First-principles data

1. CaBi2(001) surface (space group Cmcm), 6.8-Å-thick slab: AM05 (remark: doubtful) density of states within about 0.2 eV of the Fermi level 0.962 states/eV per atom
2. MgAl4(10-11) surface (space group R-3m), 10.1-Å-thick slab: DFT-PBE (remark: doubtful) density of states within about 0.2 eV of the Fermi level 0.415 states/eV per atom